DFT results

When the gas-phase dissociative ionization e⁻ + AlH(iBu) → AlH + iBu⁺ (rearranged) + 2 e⁻ is calculated with B2GP-PLYP-D3(BJ)//ωB97X-D3(BJ) (remark: not checked against measurements), the 0 K thermochemical threshold energy is 8.26 eV.

When wurtzite AlN with Y on 33.3% of the cation sites ((0001) film at +2% biaxial strain, one quasi-random Al32Y16N48 cell) is calculated with PBEsol (remark: not checked against measurements), the c-axis longitudinal acoustic velocity with piezoelectric stiffening is 7.66 km/s.